{"compound": "gallium nitride (GaN)", "system": "(Zn_Ga–Li_i) defect complex, charge 0", "method": "r²SCAN", "remark": "such values missed their lab check, which had only other elements", "initial-state Ga 2p core-level binding energy shift relative to the pristine crystal, averaged over 2 atoms at 2.7 Å from the defect center (lower value of 2 inequivalent site types at that distance) [eV]": 0.12, "initial-state Ga 2p core-level binding energy shift relative to the pristine crystal, averaged over 2 atoms at 2.7 Å from the defect center (higher value of 2 inequivalent site types at that distance) [eV]": 0.18, "initial-state Ga 2p core-level binding energy shift relative to the pristine crystal for an atom 3.6 Å from the defect center [eV]": 0.23, "initial-state Ga 2p core-level binding energy shift relative to the pristine crystal for an atom 4.0 Å from the defect center [eV]": -0.18, "initial-state Ga 2p core-level binding energy shift relative to the pristine crystal for an atom 4.1 Å from the defect center [eV]": -0.17}
{"compound": "aqueous etch step in which water breaks the Ge-H bond of SiGe (modeled as the cluster Ge(GeH3)(SiH3)2-H)", "system": "3 further explicit waters, in pure water, direct path with no adduct", "method": "r²SCAN-D4/SMD//B3LYP-D4", "remark": "this method missed its lab check", "Gibbs free energy of the reactant complex relative to the separated reactants at 25 °C [kJ/mol]": 20.9, "activation free energy ΔG‡ for Ge–H scission with Ge–O bond formation and H transfer at 25 °C (referenced to infinitely separated reactants) [kJ/mol]": 177.2, "ΔG of the product complex vs. separated reactants (25 °C) [kJ/mol]": 24.2}
{"compound": "C-type Sc2O3", "system": "Mg_Sc center, on the Sc site with 6 O neighbours at a mean 2.12 Å, net spin 1 μB at charge 0 and 0 μB at charge -1, in a metastable form at charge 0", "method": "HSE", "remark": "the same atoms are lower as another defect; such barriers missed their lab check, and real ones can be far lower", "Eb,n (classical, CC diagram, q = 0 before capture) [eV]": 2.32}
{"compound": "magnesium oxide (MgO)", "system": "Pd_Mg center, net spin 0 μB at charge +2 and 1 μB at charge +1", "method": "HISS", "remark": "this method missed its lab check", "(+/2+) level relative to the valence band maximum [eV]": 2.11, "(+/2+) level's depth below the conduction band minimum [eV]": 5.70}
{"compound": "interstitial O in amorphous Ga2O3", "system": "at a site where it rests at charge 0 as a peroxide ion, with O bonded to Ga at 1.93 Å, Ga at 1.95 Å, and O bonded to Ga at 1.93 Å, Fermi level at the conduction band minimum, against ½O2", "method": "DD-PBE0", "remark": "a learned potential made the glass; not checked against measurements, and a related check on crystals missed; one site in one model; includes a lasting rearrangement of the glass", "defect formation energy, q = -2 [eV]": -3.31}
{"compound": "T-phase (P42/nmc) Hf0.5Zr0.5O2 (110) film with 6 layers of metal ions and vacuum on both sides", "system": "indexed on a 3.6 × 3.6 × 5.2 Å cell, Hf and Zr in alternate planes, with 2 × (O added as a peroxide) on each face per 26 Å² cell", "method": "one-shot HSE06 on r²SCAN+rVV10 orbitals and geometries", "remark": "not checked against measurements; the bare film is only metastable; it may have no barrier to the lower form; only metastable", "energy change on O2 uptake by the bare film to form peroxide, per oxygen atom added (negative if favored) [eV]": 0.163, "ionisation potential shift relative to the clean slab (measured from the bulk valence band maximum, averaged over the two faces) [eV]": 0.31}
{"compound": "bare monoclinic ZrO2(-111)", "system": "C atom (bonded to 3 H and C; one of 4 alike) of intact adsorbed SiH3(NiPr2), coverage 0.75 per nm²", "method": "r²SCAN ΔSCF on r²SCAN+rVV10 geometries", "remark": "its lab check passed, but had no case like this", "C 1s core ionization energy (relative to the vacuum level of the surface with no adsorbate, calibrated using one experimental peak) [eV]": 289.49}
{"compound": "indium gallium arsenide (InGaAs2)", "system": "PKA on the As sublattice, CuAu-ordered zinc blende structure, bonded to 2 Ga and 2 In, 144-atom cell at 0 K, kicked about 3° off [-1-1-1], 2° from pointing at a bonded neighbour, on a line that passes 0.1 Å from the In atom 2.6 Å ahead, one trajectory after a recoil of 11.9 eV", "method": "RPBE on r²SCAN geometries", "remark": "not checked against measurements", "stored defect energy after relaxation [eV]": 4.04}
{"compound": "CH3Br adsorbate on the Si-terminated (021) surface of ZrSi2 (axis setting c < a < b)", "method": "rev-vdW-DF2", "ZPE change on adsorption [eV]": 0.01, "net Bader charge of the adsorbate [e]": -0.09, "work function change upon adsorption at one adsorbate per 0.92 nm² [eV]": -0.70, "highest-frequency harmonic mode of the adsorbate [cm⁻¹]": 3105}
{"compound": "amorphous phase of In-Ga-Zn-O with 4:2:3 cation stoichiometry", "system": "O atom (neighbours Ga at 2.04 Å (which has 5 O), Zn at 2.06 Å (4 O), In at 2.11 Å (4 O), In at 2.26 Å (6 O); 2.77 Å from the defect) at an O vacancy (charge +2; the missing O was bonded to 1 In, 1 Ga and 1 Zn; nearest metals In at 2.3 Å, Zn at 2.7 Å, Zn at 2.7 Å, Ga at 3.2 Å and Ga at 3.4 Å), 1 eV broadening, energy scale calibrated to ZnO's measured peak", "method": "LAK with a full core hole on r²SCAN geometries", "remark": "not checked against measurements; a learned potential made the glass; includes a lasting rearrangement of the glass", "peak absorption cross section at the oxygen K edge (1st peak out of 4) [Mb]": 0.31, "O K-edge XAS intensity at the top of peak 2 of 4 (as a cross section) [Mb]": 0.91, "O K-edge NEXAFS cross section at the 3rd of 4 maxima [Mb]": 0.71, "oxygen K-edge X-ray absorption cross section at peak 4 of 4 [Mb]": 0.48}
{"compound": "gaseous Nb(NH2)5", "system": "name: pentaamidoniobium", "method": "binary-encounter-Bethe (BEB) theory on G0W0 levels//ωB97X-D3(BJ)", "remark": "not checked against measurements", "Maxwellian-averaged ionization rate coefficient at an electron temperature of 2 eV [m³/s]": 9.8e-16, "Maxwellian-averaged ionization rate coefficient at an electron temperature of 3 eV [m³/s]": 6.5e-15, "Maxwellian-averaged ionization rate coefficient at an electron temperature of 5 eV [m³/s]": 3.6e-14, "Maxwellian-averaged ionization rate coefficient at an electron temperature of 10 eV [m³/s]": 1.6e-13}
{"compound": "α-cristobalite SiO2(101) surface with 4.9 single silanols/nm²", "system": "etch step (*O)SiF3 + ClF3(g) → *OClF2 + SiF4(g) (ClF3 breaking the last Si-O back bond; once the site has reacted with 2 HF), 1.63 nm² cell", "method": "HSE06-D3(BJ)//r²SCAN+rVV10", "remark": "r2SCAN+rVV10 missed its lab check on barriers; a higher saddle may lie on the way; a lower path may exist; the saddle covers only a later part of the step", "activation barrier relative to the adsorbed reactants [eV]": 0.95, "ΔE‡ measured from the separated reactants [eV]": 0.58, "maximum energy increase from any state to any later state along the reaction path, counting desorption [eV]": 0.95}
{"compound": "a-Ga-Zn-O (cation ratio Ga:Zn = 1:2)", "system": "O atom (bonded to 1 Ga and 2 Zn; 3.82 Å from the defect) at an O vacancy (charge +2; the missing O was bonded to 1 Ga and 3 Zn; nearest metals Ga at 2.1 Å, Zn at 2.4 Å, Zn at 2.4 Å, Zn at 2.6 Å and Zn at 3.3 Å)", "method": "LAK on r²SCAN geometries", "remark": "such values missed their lab check; a learned potential made the glass; includes a lasting rearrangement of the glass; the sign means little, as η is near 1", "electric quadrupole coupling constant C_Q of the O-17 nucleus [MHz]": -3.89}
{"compound": "HfSiO4", "space_group": "I41/amd", "system": "La on Hf's site next to interstitial H, charge +2, spin 1, about C1 symmetry, nucleus: Si with 4 O at 1.60 to 1.65 Å, 1.65 Å from the atom with the most spin", "method": "HSE", "remark": "the defect's images may have set the spin's place; the isotropic part lacks core polarization", "²⁹Si Fermi contact term [MHz]": 12.3, "anisotropic ²⁹Si hyperfine constant b (A∥ = a + 2b) [MHz]": -0.47}
{"compound": "the transition state of the gas-phase ligand exchange Cu(acac)2 + SiH2I2 → Cu(acac)I + SiH2IOC(CH3)(CHC(CH3)(O))", "system": "doublet path; acac: acetylacetonate", "method": "ωB97X-D3(BJ)", "breaking Cu–O bond length [Å]": 1.92, "Mayer bond order of the breaking Cu–O bond": 1.08, "breaking Si–I bond length [Å]": 2.50, "Mayer bond order of the breaking Si–I bond": 1.04, "length of the forming Cu–I bond [Å]": 3.14, "Mayer bond order of the forming Cu-I bond": 0.12}
{"compound": "initially bare monoclinic HfO2(-111), after adding 10.7 HF per nm²", "system": "one impact of a neutral 50 eV Ar atom, incident along the normal, on a line that passes 1.26 Å from H 0.3 Å below the top and 1.79 Å from F 0.2 Å below the top, slab at 0 K", "method": "r²SCAN", "remark": "not checked against measurements; a longer run might end differently; one trajectory, not a mean", "total-energy difference, final state (relaxed slab, departed species at rest) minus initial state (undisturbed slab, free projectile) [eV]": 1.28}